When BeZnCd2Se4 in P-42m, No. 111 is calculated with r²SCAN (remark: doubtful: the cell and its end members may not have kept one structure), the energy of mixing from BeZn3Se4 and BeCd3Se4 in the P-43m structure is 12.67 meV/atom.